DFT results

Within r2SCAN, Ti5Si3C in P63/mcm, no. 193 is found to have a K0 of 161 GPa.
In experiments on Al(OH)3 (phase not stated), the bulk modulus is 49 GPa. Within r2SCAN+rVV10, gibbsite (Al(OH)3) is found to have a K0 of 64 GPa.
Fe3Ru in P-6m2, no. 187 (spin-restricted) was studied in r2SCAN, where its K0 equals 320 GPa.
Within r2SCAN+rVV10, Ca7CuPt2O12 in C2, no. 5 is found to have a K0 of 122 GPa.
Experimentally, CdTe (zincblende, F-43m) has a bulk modulus of 42.4 GPa. Within r2SCAN, hexagonal CdTe is found to have a K0 of 40 GPa.
LaMo2Si2C in P4/mmm, no. 123 was studied in r2SCAN, where its K0 equals 174 GPa.
Within r2SCAN+U, Bi2NiO6 in P-31m, no. 162 is found to have a K0 of 127 GPa.
Within r2SCAN+rVV10, Ca6SnO8 in Fm-3m, no. 225 (spin-restricted) is found to have a K0 of 111 GPa.
Na6CoBr8 in Fm-3m, no. 225 was studied in r2SCAN, where its K0 equals 20 GPa.
Within r2SCAN+rVV10, MgCd2S3 in Imm2, no. 44 is found to have a K0 of 62 GPa.
Within r2SCAN, TlGaTe2 in I4/mcm, no. 140 is found to have a K0 of 25 GPa.
Ti5CuSb2 in I4/mcm, no. 140 was studied in r2SCAN, where its K0 equals 122 GPa.
Fe5Ir3 in Cmmm was studied in r2SCAN, where its K0 equals 237 GPa.
Within r2SCAN, GdInO3 in P63cm is found to have a K0 of 154 GPa.
Within r2SCAN, Co8Pt3 in I4/mmm is found to have a K0 of 216 GPa.
BiIn3Te2 in P-3m1 was studied in r2SCAN+rVV10, where its K0 equals 50 GPa.